At the r2SCAN level, Pd₅InGe (palladium indium germanide) in P4/nmm shows a calculated energy gap of 0.00 eV.
At the HSE06 level, Ra₃SnSeS₃ in R3m shows a calculated energy gap of 2.21 eV.
At the HSE06 level, TlPb₂SbTe₄ in Cmmm shows a calculated energy gap of 0.50 eV.
At the HSE06 level, ordered BaBr₀.₅Cl₁.₅ in Pn3̄m shows a calculated energy gap of 6.50 eV.